Computed values

Q: What does HSE06 hybrid DFT give for AsLa2Mg2Sb2 [I4/mmm]?
A: The calculated bandgap is 0.00 eV.